First-principles data

At the rev-vdW-DF2 level, CCCHCHCC adsorbed on Mo(111) shows a nearest-neighbour C_ads–Mo_surf distance of 2.18 Å, a max. C-C bond length (adsorbate) of 1.46 Å and a d(C–H) in the adsorbate of 1.09 Å.